Ta at the Σ5 (210)[001] symmetric tilt grain boundary in fcc Cu, 1.17 solute atoms per nm² | PBEsol (remark: the same calculation in r2SCAN missed its lab check) | min. E$_{seg}$, E(most stable segregation site) − E(most stable site in bulk Cu) -0.57 eV